Calculated properties

## ScBiS2 [C2/c], (010) surface, 3.6 Å film
r2SCAN meta-GGA results
remark: doubtful
density of states N(E) averaged over approximately E<sub>F</sub> ± 0.4 eV: 0.336 states/eV per atom

## Mg2Sc6CO [Fm-3m], Cd substituting for Mg, 1 in 6
HSE06 hybrid DFT results
density of states N(E) averaged over approximately E<sub>F</sub> ± 0.4 eV: 0.506 states/eV per atom

## Bi<sub>3</sub>La<sub>8</sub>Te<sub>4</sub>Se [R-3m, No. 166], iodine replacing tellurium (I<sub>Te</sub>) (site 2 of 2), 1 in 8
MS-B86bl results
density of states N(E) averaged over approximately E<sub>F</sub> ± 0.4 eV: 0.550 states/eV per atom

## Fe2CoPt9 [P4/mmm], neutral Pt-on-Fe antisite, 48-atom cell
r2SCAN meta-GGA results
remark: not the ground state
density of states N(E) averaged over approximately E<sub>F</sub> ± 0.4 eV: 0.780 states/eV per atom
electron spin polarization in an energy window around E<sub>F</sub>: -18.50 %
net spin magnetisation per cell: 45.3 μB
largest atomic spin magnetic moment: 3.573 μB

## In<sub>3</sub>Sr<sub>9</sub>O<sub>2</sub> [P-3m1, No. 164], neutral indium on the strontium site (In<sub>Sr</sub>) (12-fold site), 28-atom cell
DFT (PBEsol) results
density of states N(E) averaged over approximately E<sub>F</sub> ± 0.4 eV: 0.758 states/eV per atom

## Rh<sub>7</sub>W [Fm-3m, No. 225], neutral tungsten on the rhodium site (W<sub>Rh</sub>) (next to 12 Rh), 32-atom cell
r2SCAN meta-GGA results
density of states N(E) averaged over approximately E<sub>F</sub> ± 0.4 eV: 0.972 states/eV per atom

## silicon carbide [Cm, No. 8]
PBEsol+D3(BJ) results
density of states N(E) averaged over approximately E<sub>F</sub> ± 0.4 eV: 0.077 states/eV per atom

## NiAg2Cu4 [I4mm], neutral Cu-on-Ni antisite, 35-atom cell
r2SCAN+rVV10 results
density of states N(E) averaged over approximately E<sub>F</sub> ± 0.4 eV: 0.372 states/eV per atom

## In<sub>2</sub>Pt [Fm-3m, No. 225], cobalt replacing indium (Co<sub>In</sub>), 1 in 16
HSEsol results
density of states N(E) averaged over approximately E<sub>F</sub> ± 0.4 eV: 0.334 states/eV per atom
electron spin polarization in an energy window around E<sub>F</sub>: 0.80 %
net spin magnetisation per cell: 2.363 μB
largest atomic spin magnetic moment: 2.226 μB

## CrV<sub>6</sub>Ge [Pm-3, No. 200], neutral interstitial hydrogen (H<sub>i</sub>), 32-atom cell
TPSS results
density of states N(E) averaged over approximately E<sub>F</sub> ± 0.4 eV: 0.897 states/eV per atom

## Cu<sub>5</sub>Ni<sub>3</sub> [Cmmm, No. 65]
DFT (PBEsol) results
remark: doubtful: the average over energy may be far from the value at the Fermi level itself, and can even change the other way
density of states N(E) averaged over approximately E<sub>F</sub> ± 0.4 eV: 1.094 states/eV per atom

## Ni<sub>4</sub>ScMg [F-43m, No. 216]
MS1 results
density of states N(E) averaged over approximately E<sub>F</sub> ± 0.4 eV: 0.744 states/eV per atom

## Mg2In4Ga [P1]
r2SCAN meta-GGA results
density of states N(E) averaged over approximately E<sub>F</sub> ± 0.4 eV: 0.383 states/eV per atom

## Cu<sub>3</sub>Co<sub>2</sub>Hf<sub>3</sub> [P31m, No. 157]
optB88-vdW results
density of states N(E) averaged over approximately E<sub>F</sub> ± 0.4 eV: 0.740 states/eV per atom

## tetragonal SRO [I4/mcm, No. 140], yttrium replacing ruthenium (Y<sub>Ru</sub>), 1 in 8
HSE06 hybrid DFT results
density of states N(E) averaged over approximately E<sub>F</sub> ± 0.4 eV: 0.063 states/eV per atom
electron spin polarization in an energy window around E<sub>F</sub>: -99.59 %
net spin magnetisation per cell: 15 μB
largest atomic spin magnetic moment: 1.651 μB

## Si<sub>5</sub>C<sub>3</sub> [P3m1, No. 156], neutral silicon-site vacancy (V<sub>Si</sub>) (site 3 of 5), 32-atom cell
r2SCAN meta-GGA results
density of states N(E) averaged over approximately E<sub>F</sub> ± 0.4 eV: 0.098 states/eV per atom

## Pt<sub>4</sub>SSe<sub>6</sub>Te [P1, No. 1], arsenic replacing sulfur (As<sub>S</sub>), 1 in 4
rVV10 results
density of states N(E) averaged over approximately E<sub>F</sub> ± 0.4 eV: 0.308 states/eV per atom

## Mg<sub>17</sub>Ba<sub>2</sub> [R-3m, No. 166], calcium replacing barium (Ca<sub>Ba</sub>), 1 in 4
MS2 results
density of states N(E) averaged over approximately E<sub>F</sub> ± 0.4 eV: 0.501 states/eV per atom

## MgCu5 [P6/mmm], neutral Cu vacancy (12-fold site), 36-atom cell
r2SCAN meta-GGA results
density of states N(E) averaged over approximately E<sub>F</sub> ± 0.4 eV: 0.326 states/eV per atom

## Al<sub>8</sub>LaCa<sub>3</sub> [R3m, No. 160]
OFR2 results
density of states N(E) averaged over approximately E<sub>F</sub> ± 0.4 eV: 0.517 states/eV per atom

## Au<sub>2</sub>Pt<sub>2</sub>Mg<sub>7</sub> [Imm2, No. 44], lithium replacing magnesium (Li<sub>Mg</sub>) (next to 1 Au, 8 Mg and 3 Pt), 7.14% Li
r2SCAN+D3(BJ) results
density of states N(E) averaged over approximately E<sub>F</sub> ± 0.4 eV: 0.318 states/eV per atom

## Fe<sub>3</sub>H<sub>4</sub>O<sub>2</sub>F<sub>8</sub> [C2/m, No. 12]
DFT-LDA results
remark: not the ground state
density of states N(E) averaged over approximately E<sub>F</sub> ± 0.4 eV: 0.447 states/eV per atom
electron spin polarization in an energy window around E<sub>F</sub>: -93.78 %
largest atomic spin magnetic moment: 4.036 μB

## MnInCu<sub>2</sub>Se<sub>4</sub> [I-42m, No. 121]
DFT (PBEsol) results
density of states N(E) averaged over approximately E<sub>F</sub> ± 0.4 eV: 0.323 states/eV per atom
electron spin polarization in an energy window around E<sub>F</sub>: 75.41 %
largest atomic spin magnetic moment: 3.793 μB

## AlB2-type VB2 [P6/mmm]
DFT (PBEsol) results
density of states N(E) averaged over approximately E<sub>F</sub> ± 0.4 eV: 0.387 states/eV per atom

## BaPd3Ga2 [P6/mmm], Cd substituting for Ga, 1 in 12
DFT (PBEsol) results
density of states N(E) averaged over approximately E<sub>F</sub> ± 0.4 eV: 0.309 states/eV per atom

## Ag4Al5 [P-1], Li substituting for Ag (site 1 of 2), 1 in 16
DFT-LDA results
density of states N(E) averaged over approximately E<sub>F</sub> ± 0.4 eV: 0.329 states/eV per atom

## Ag<sub>3</sub>Pd<sub>2</sub>Pt [P-3m1, No. 164], neutral silver on the platinum site (Ag<sub>Pt</sub>), 36-atom cell
LAK results
density of states N(E) averaged over approximately E<sub>F</sub> ± 0.4 eV: 0.515 states/eV per atom

## TlPdY [P31m, No. 157]
DFT (PBEsol) results
density of states N(E) averaged over approximately E<sub>F</sub> ± 0.4 eV: 0.611 states/eV per atom

## Al<sub>3</sub>CuNi<sub>4</sub> [P4/mmm, No. 123], neutral nickel on the copper site (Ni<sub>Cu</sub>), 32-atom cell
MS0 results
density of states N(E) averaged over approximately E<sub>F</sub> ± 0.4 eV: 0.547 states/eV per atom

## RuCo<sub>3</sub>Zr<sub>3</sub>Mg [Cm, No. 8]
DFT (PBEsol) results
density of states N(E) averaged over approximately E<sub>F</sub> ± 0.4 eV: 0.632 states/eV per atom
electron spin polarization in an energy window around E<sub>F</sub>: 14.53 %
largest atomic spin magnetic moment: 0.529 μB
ΔE<sub>mix</sub> vs. R-3m MgZr<sub>3</sub>Ru<sub>4</sub> and R-3m MgZr<sub>3</sub>Co<sub>4</sub>: -7.449 meV per atom

## Pt<sub>2</sub>SnTiSe<sub>8</sub> [C2/m, No. 12]
HSE06 hybrid DFT results
density of states N(E) averaged over approximately E<sub>F</sub> ± 0.4 eV: 0.146 states/eV per atom

## NiRh<sub>4</sub>Sr<sub>2</sub>Sb<sub>3</sub> [C222, No. 21], platinum replacing rhodium (Pt<sub>Rh</sub>) (site 2 of 3), 1 in 12
r2SCAN+rVV10 results
density of states N(E) averaged over approximately E<sub>F</sub> ± 0.4 eV: 0.720 states/eV per atom
electron spin polarization in an energy window around E<sub>F</sub>: -14.40 %
net spin magnetisation per cell: 3.262 μB
largest atomic spin magnetic moment: 0.835 μB